DFT results

aluminum nitride, defect pair of an Al vacancy and an Y-on-Al substitution (VAl–YAl), lowest-energy structure taken separately for each charge by r2SCAN (remark: not checked against measurements) => min eig(Pij), elastic dipole tensor, q = -1, EF − E_VBM = 0 (positive for expansion) 1.1 eV, second-largest principal value of the elastic dipole tensor Pij at q = -1 with the Fermi level at the valence band edge (positive sign for expansion) 27.2 eV, largest principal value of the elastic dipole tensor in charge state -1 with the Fermi level at the VBM (positive for lattice expansion) 31.6 eV
diamond (carbon), F on a lattice site (FC), lowest-energy structure taken separately for each charge by HSE06 => min eig(Pij), elastic dipole tensor, q = -1, EF − E_VBM = 0 (positive for expansion) 15.9 eV, second-largest principal value of the elastic dipole tensor Pij at q = -1 with the Fermi level at the valence band edge (positive sign for expansion) 15.9 eV, largest principal value of the elastic dipole tensor in charge state -1 with the Fermi level at the VBM (positive for lattice expansion) 31.5 eV
alpha-quartz SiO2 [P3221], interstitial F, in the lowest form on its migration path by HSE06 (remark: a rival form or path lies close; not checked against measurements) => min eig(Pij), elastic dipole tensor, q = -1, EF − E_VBM = 0 (positive for expansion) 0.8 eV, second-largest principal value of the elastic dipole tensor Pij at q = -1 with the Fermi level at the valence band edge (positive sign for expansion) 5.8 eV, largest principal value of the elastic dipole tensor in charge state -1 with the Fermi level at the VBM (positive for lattice expansion) 11.0 eV
zinc-blende GaAs [F-43m], vacancy of Ga, in its lowest form at each charge by r2SCAN => min eig(Pij), elastic dipole tensor, q = -2, EF − E_VBM = 0 (positive for expansion) -10.5 eV, second-largest principal value of the elastic dipole tensor Pij at q = -2 with the Fermi level at the valence band edge (positive sign for expansion) -4.2 eV, largest principal value of the elastic dipole tensor in charge state -2 with the Fermi level at the VBM (positive for lattice expansion) -4.2 eV
4H-SiC [P63mc], B on Si's site next to interstitial H, in its lowest form at each charge by DD-r2SCAN (remark: not checked against measurements) => min eig(Pij), elastic dipole tensor, q = -1, EF − E_VBM = 0 (positive for expansion) -8.9 eV, second-largest principal value of the elastic dipole tensor Pij at q = -1 with the Fermi level at the valence band edge (positive sign for expansion) -8.9 eV, largest principal value of the elastic dipole tensor in charge state -1 with the Fermi level at the VBM (positive for lattice expansion) 15.9 eV
anatase titanium dioxide, Mn-on-Ti substitution (MnTi), lowest-energy structure taken separately for each charge by HSE06 (remark: the supercell may bias an open shell's anisotropy; not checked against measurements) => lowest eigenvalue of the elastic dipole tensor in charge state 0 (positive for lattice expansion) -5.2 eV, P2 (q = 0), elastic dipole tensor eigenvalue with P1 ≤ P2 ≤ P3 (positive for expansion) -4.3 eV, largest principal value of the elastic dipole tensor in charge state 0 (positive for lattice expansion) -4.3 eV
monoclinic hafnium oxide, Ir-on-Hf substitution (IrHf), lowest-energy structure taken separately for each charge by DD-r2SCAN (remark: the supercell may bias an open shell's anisotropy; not checked against measurements) => lowest eigenvalue of the elastic dipole tensor in charge state 0 (positive for lattice expansion) -9.1 eV, P2 (q = 0), elastic dipole tensor eigenvalue with P1 ≤ P2 ≤ P3 (positive for expansion) -1.0 eV, largest principal value of the elastic dipole tensor in charge state 0 (positive for lattice expansion) 1.7 eV
HZO [Pc], Be at an interstitial site (Be_i), alloy with ordered site occupancies, in the most stable geometry found along its diffusion pathway by PBEsol (remark: a rival form or path lies close; not checked against measurements) => min eig(Pij), elastic dipole tensor, q = +2, EF − E_VBM = 0 (positive for expansion) -4.2 eV, second-largest principal value of the elastic dipole tensor Pij at q = +2 with the Fermi level at the valence band edge (positive sign for expansion) 4.5 eV, largest principal value of the elastic dipole tensor in charge state +2 with the Fermi level at the VBM (positive for lattice expansion) 13.9 eV
α-alumina, defect pair of an Al vacancy and a Zn-on-Al substitution (VAl–ZnAl), in the energetically most favorable arrangement on its migration route by HSE06 (remark: the pair may not be bound; a rival form or path lies close; not checked against measurements) => min eig(Pij), elastic dipole tensor, q = -4, EF − E_VBM = 0 (positive for expansion) 2.7 eV, second-largest principal value of the elastic dipole tensor Pij at q = -4 with the Fermi level at the valence band edge (positive sign for expansion) 31.6 eV, largest principal value of the elastic dipole tensor in charge state -4 with the Fermi level at the VBM (positive for lattice expansion) 34.2 eV
monoclinic gallium oxide, defect pair of interstitial O and interstitial O (O_i–O_i), lowest-energy structure taken separately for each charge by HSE06 (remark: not checked against measurements) => min eig(Pij), elastic dipole tensor, q = -2, EF − E_VBM = 0 (positive for expansion) 7.4 eV, second-largest principal value of the elastic dipole tensor Pij at q = -2 with the Fermi level at the valence band edge (positive sign for expansion) 19.0 eV, largest principal value of the elastic dipole tensor in charge state -2 with the Fermi level at the VBM (positive for lattice expansion) 26.7 eV
tetragonal germanium dioxide, defect pair of a Ge vacancy and a Ti-on-Ge substitution (VGe–TiGe), in the energetically most favorable arrangement on its migration route by PBEsol (remark: a rival form or path lies close; not checked against measurements) => min eig(Pij), elastic dipole tensor, q = -4, EF − E_VBM = 0 (positive for expansion) 11.0 eV, second-largest principal value of the elastic dipole tensor Pij at q = -4 with the Fermi level at the valence band edge (positive sign for expansion) 19.0 eV, largest principal value of the elastic dipole tensor in charge state -4 with the Fermi level at the VBM (positive for lattice expansion) 23.4 eV
silicon, defect pair of O at an interstitial site and N on a lattice site (O_i–N_Si), lowest-energy structure taken separately for each charge by DD-r2SCAN => min eig(Pij), elastic dipole tensor, q = +1, EF − E_VBM = 0 (positive for expansion) -14.4 eV, second-largest principal value of the elastic dipole tensor Pij at q = +1 with the Fermi level at the valence band edge (positive sign for expansion) -12.9 eV, largest principal value of the elastic dipole tensor in charge state +1 with the Fermi level at the VBM (positive for lattice expansion) -0.6 eV